Calculations on C16H20B2N2 (space group P-1, #2) with G0W0 with the Bethe-Salpeter equation (from r2SCAN) yield a lowest G₀W₀-BSE excitation energy at Q = 0 of 3.28 eV and a computed exciton binding energy E_b accounted for in the optical band gap of 0.80 eV. With Boltzmann equation in PET-MAD, on a structure that the potential relaxed and DFT didn't, we obtain for NaHgCdInTe4 (space group I-4, #82) (temperature: 300) an isotropic average of the lattice thermal conductivity κ_l at 300 K from MLP-based BTE calculations of 0.83 W/m-K, a κ_ph at 300 K along the most thermally conductive direction, from the BTE using a machine learning potential (MLP) of 0.90 W/m-K, a smallest principal value of the MLIP-based BTE lattice thermal conductivity tensor at 300 K of 0.70 W/m-K, a ratio of largest to smallest principal lattice thermal conductivity at 300 K from the phonon Boltzmann equation with a machine-learnt potential of 1.28, an isotropic average of κ_l at 300 K in the absence of isotopic disorder (MLFF-based Boltzmann transport calculation) of 0.84 W/m-K and a mode-averaged relative phonon linewidth ⟨Γ/ω⟩ (MLFF + BTE, 300 K) of 3.80 %. Calculations on GaGe4As (space group P3m1) with r2SCAN+rVV10 yield a crystal density of 5.32 g/cm³, a formation energy with respect to competing phases of 29 meV per atom and a cohesive energy of 3.84 eV per atom. With r2SCAN+rVV10, we obtain for Cs2NiTe2 (space group C2, #5) a modulus of rigidity (G) of 5 GPa and a Young's modulus (Y) of 13 GPa. Calculations on Ag2ZnSiTe4 (space group I-4, #82) with r2SCAN yield a crystal density of 5.70 g/cm³, a formation energy with respect to competing phases of -7 meV per atom and a cohesive energy of 2.85 eV per atom. Calculations on In2TaSe2 (space group R3m) with r2SCAN yield a net magnetic moment μ of 0.00 μ_B/atom. With r2SCAN, we obtain for ScNb3O6 (space group P6322) an E_form of -2.95 eV per atom. Calculations on the (103) surface of Ce2CdN2Se2 (space group P42/nmc) with r2SCAN yield a surface formation energy of 0.77 J m-2.